Calculated properties

RuO2 (P42/mnm), neutral H interstitial, 24-atom cell, Ru-rich by PET-OMat-S (machine-learned potential) → formation energy -0.02 eV
AlN2OTa (Cc, #9), neutral aluminum-site vacancy, pure-element reservoirs, 40-atom supercell by GGA-PBE → formation energy 10.42 eV
BrN2ScV2 (P-6m2, #187), neutral bromine-site vacancy, pure-element reservoirs, 24-atom supercell by GGA-PBEsol (remark: doubtful: a reported test of magnetic order or of stability may not show what is said of it) → formation energy 0.22 eV
GeSi3Sn2 (Imm2, #44), neutral tin-site vacancy (next to 2 Si and 2 Sn), pure-element reservoirs, 30-atom supercell by SevenNet-0 (machine-learned potential) (remark: doubtful: it relaxed to a cell whose proportions differ from the given one's by over 8%) → formation energy 0.96 eV
face-centered cubic aluminium, neutral vacancy, pure-element reservoirs, 36-atom supercell by MACE-MPA-0 (machine-learned potential) → formation energy 0.68 eV; vs experiment: Al (Fm-3m): vacancy formation energy = 68 kJ/mol
ordered W0.5Mo0.5S1.5Se0.5 (P3m1, #156), neutral molybdenum-site vacancy, pure-element reservoirs, 24-atom supercell by PBE+D3(BJ) → formation energy 6.88 eV
Th2Ni17 (P63/mmc), neutral Ni-on-Th antisite (18-fold site), 38-atom cell, Th-rich by r²SCAN → formation energy 5.00 eV
willemite-II trisilicon tetranitride, neutral native nitrogen interstitial, 28-atom cell, N-rich growth conditions by MACE-MPA-0 (machine-learned potential) → formation energy 4.59 eV
GaInO3 (R32, #155), neutral gallium-site vacancy, pure-element reservoirs, 40-atom supercell by GGA-PBE → formation energy 8.80 eV
CuSb3Zr2 (P-4m2, #115), neutral zirconium-site vacancy, pure-element reservoirs, 24-atom supercell by GGA-PBE (remark: doubtful: it includes the strain energy of another functional's geometry) → formation energy 2.57 eV
MoSe2Te2Zr (Pm, #6), neutral selenium-site vacancy (site 2 of 2), pure-element reservoirs, 24-atom supercell by DFT-LDA → formation energy 2.80 eV
ordered BaZr0.5Ti0.5O3 (Pmm2, #25), neutral native oxygen interstitial, pure-element reservoirs, 40-atom supercell by GGA-PBE (remark: doubtful: it includes the strain energy of another functional's geometry) → formation energy 1.52 eV
CoFe (P4/mmm), neutral Fe-on-Co antisite, under -3.6% of biaxial strain in the (001) plane, 32-atom cell, Co-rich by PET-OMat-S (machine-learned potential) → formation energy 0.13 eV
ordered Hf0.75Zr0.25O2 (P2/m, #10), neutral oxygen-site vacancy (site 4 of 4), pure-element reservoirs, 24-atom supercell by MACE-MPA-0 (machine-learned potential) → formation energy 6.21 eV
Ni3IrSi4 (Pm), neutral Ir-on-Ni antisite (site 2 of 3), 32-atom cell, from the pure elements by GGA-PBE (remark: doubtful: it includes the strain energy of another functional's geometry) → formation energy -0.20 eV
ordered Ge0.625Si0.375 (P3m1, #156), neutral interstitial krypton atom, 32-atom cell, Si-rich growth conditions by r²SCAN → formation energy 6.29 eV
ordered In0.75Ga0.25Te0.5Se0.5 (P3m1, #156), neutral indium-on-gallium antisite defect, pure-element reservoirs, 32-atom supercell by r2SCAN+D3(BJ) (remark: doubtful: it includes the strain energy of another functional's geometry) → formation energy 0.00 eV
ordered W0.5Mo0.5S1.75Te0.25 (Cm, #8), neutral sulfur-site vacancy (site 2 of 7), pure-element reservoirs, 24-atom supercell by r2SCAN+SOC (remark: doubtful: it includes the strain energy of another functional's geometry) → formation energy 3.41 eV
GaSb (gallium(III) antimonide) (I-4m2, #119), neutral antimony-site vacancy, Ga-rich chemical potentials, 32 atoms per supercell, biaxial ε∥ = +3% in (001) by GGA-PBE (remark: doubtful: it includes the strain energy of another functional's geometry) → formation energy 2.30 eV
Ge3W2 (I4/mmm, #139), neutral germanium-on-tungsten antisite defect, 25-atom cell, Ge-rich growth conditions by SCAN (remark: doubtful: it includes the strain energy of another functional's geometry) → formation energy 2.37 eV
ordered GaTe0.25Se0.25S0.5 (R3m, #160), neutral selenium-site vacancy, pure-element reservoirs, 32-atom supercell by DFT-LDA → formation energy 2.94 eV
ordered NaLiTe0.5Se0.5 (R3m, #160), neutral sodium-site vacancy (next to 6 Li, 3 Se and 1 Te), pure-element reservoirs, 24-atom supercell by SevenNet-l3i5 (machine-learned potential) → formation energy 1.61 eV
ordered Ge0.2Si0.8 (R3m, #160), neutral native silicon interstitial, 30-atom cell, Ge-rich growth conditions by WC (remark: doubtful: it includes the strain energy of another functional's geometry) → formation energy 3.44 eV
SnSi5C6 (P3m1), neutral H interstitial, 36-atom cell, from the pure elements by r²SCAN (remark: doubtful: it includes the strain energy of another functional's geometry) → formation energy 2.44 eV
BiGeS4Sb (R3m, #160), neutral interstitial copper atom, pure-element reservoirs, 28-atom supercell by DFT-LDA (remark: doubtful: it includes the strain energy of another functional's geometry) → formation energy -0.10 eV
K5RbS6 (Amm2, #38), neutral sulfur-site vacancy (site 1 of 2), pure-element reservoirs, 36-atom supercell by PBE+D3 (remark: doubtful: it includes the strain energy of another functional's geometry) → formation energy 1.25 eV
CaCd3 (Pm-3m, #221), neutral native calcium interstitial, 32-atom cell, Cd-rich growth conditions by GGA-PBEsol → formation energy -0.49 eV
filled skutterudite As12LaOs4, neutral osmium-on-arsenic antisite defect, pure-element reservoirs, 34-atom supercell by optB88-vdW (remark: doubtful: it includes the strain energy of another functional's geometry) → formation energy 2.29 eV
AlN2Ti6Tl (Fm-3m, #225), neutral thallium-site vacancy, pure-element reservoirs, 40-atom supercell by optB86b-vdW (remark: doubtful: it includes the strain energy of another functional's geometry) → formation energy 2.18 eV
monoclinic zirconium oxide, neutral oxygen-site vacancy (3-fold site), 24-atom cell, Zr-rich growth conditions by revTPSS (remark: doubtful: it includes the strain energy of another functional's geometry) → formation energy 1.04 eV
rock salt zirconium mononitride, neutral interstitial hydrogen atom, 32-atom cell, Zr-rich growth conditions by AM05 (remark: doubtful: it includes the strain energy of another functional's geometry) → formation energy 1.42 eV
ScCd3 (P63/mmc), neutral Cd vacancy, 24-atom cell, Cd-rich by GGA-PBEsol → formation energy 1.33 eV